With v2-sregTM, we obtain for an atomically thin sheet of ZnPbSeTe (two monolayers stacked with a 180° twist, selenium over hollow sites) (remark: doubtful) a VBM depth below vacuum of 5.43 eV.
With r²SCAN+D3(BJ), we obtain for an atomically thin sheet of HgSnSe<sub>2</sub> (remark: doubtful) a VBM depth below vacuum of 4.86 eV.
Calculations on an atomically thin sheet of ZrSeHI with HSEsol (remark: doubtful) yield a VBM depth below vacuum of 4.96 eV.
Calculations on an atomically thin sheet of WSTe (double layer, interlayer rotation 180°, S at the W top site) with rev-vdW-DF2 (remark: doubtful) yield a VBM depth below vacuum of 3.36 eV.
Calculations on an atomically thin sheet of PbAt<sub>2</sub> (bilayer, 180° twist, At above subsurface At) with SCAN+rVV10 yield a VBM depth below vacuum of 5.96 eV.
Calculations on a sheet of GeSb2Se4 with MS2 (remark: doubtful) yield a VBM depth below vacuum of 5.66 eV.
With rVV10, we obtain for an atomically thin sheet of Te<sub>2</sub>Se (parallel-stacked bilayer, Te on top of Se) (remark: doubtful) a VBM depth below vacuum of 5.78 eV.
Calculations on an atomically thin sheet of CdBr<sub>2</sub> (untwisted bilayer, Br over a subsurface Br site of the other layer) with r²SCAN+D3(BJ) yield a VBM depth below vacuum of 7.58 eV.
Calculations on an atomically thin sheet of LaFI<sub>2</sub> (double layer, interlayer rotation 180°, I at the F top site) with HSE12 yield a VBM depth below vacuum of 7.37 eV.
With r²SCAN+rVV10, we obtain for an atomically thin sheet of BSe (two monolayers stacked with a 180° twist, selenium over hollow sites) a VBM depth below vacuum of 5.62 eV.
Calculations on a sheet of VSe2H (two layers, parallel, Se over V) with HISS yield a VBM depth below vacuum of 6.05 eV.
Calculations on a sheet of Po2Bi2S with rev-vdW-DF2 yield a VBM depth below vacuum of 5.10 eV.
Calculations on an atomically thin sheet of NiO<sub>2</sub> (untwisted bilayer, O over a subsurface O site of the other layer) with r²SCAN+D3(BJ) yield a VBM depth below vacuum of 8.54 eV.
With N12-SX, we obtain for a sheet of Sc2Se3 (two layers, turned 180°, Se over a deeper Se) a VBM depth below vacuum of 6.79 eV.
With PBEsol, we obtain for a sheet of Sb2S2Te (two layers, parallel, S over S) a VBM depth below vacuum of 5.67 eV.
Calculations on a sheet of SnAt2 with MGGAC yield a VBM depth below vacuum of 5.73 eV.